Calculated properties

1. Cl substituting for Co at the Σ9 (221)[1-10] symmetric tilt grain boundary in fluorite CoSi2, areal solute density 1/1.27 nm⁻²: GGA-PBEsol (remark: not checked against measurements) free-surface minus interface segregation energy per solute atom (Rice-Wang, negative = embrittling), with the most stable site on either fracture surface -3.82 eV
2. Sc solute at the (10$\bar{1}$1)[1$\bar{2}$10] symmetrical tilt grain boundary in hcp Ru, areal solute density 1/0.66 nm⁻²: r²SCAN (remark: only its sign was checked against measurements) Δ(2γ_int) per solute atom in the Rice-Wang model, solute in the as-cleaved position (negative = embrittling) -0.90 eV, change in work of separation per area, solute retained at the site exposed by cleavage -0.22 J/m2